Simulation summary

r2SCAN gives Ca2Zn12Al5 in R-3m a bulk modulus of 78 GPa.
HSE06 gives K2AgSnCl8 in P-1 a calculated band gap of 1.62 eV.
r2SCAN+rVV10 gives C4H18B2P2 in P2_1/c a hole mass (along b) of 2.6 m_e, a hole mass (at 13° from [10−1]) of 7.8 m_e and a hole mass (at 24° from [101]) of 20 m_e.
r2SCAN gives Sc4FeCo in P4/mmm a magnetisation of 0.18 T and a spin polarisation at Fermi level of 25 %.